## ordered YGa0.5Al0.5As2 [Cm]
GGA-PBEsol results
mean first-shell distance ⟨R⟩ for the As site: 2.617 Å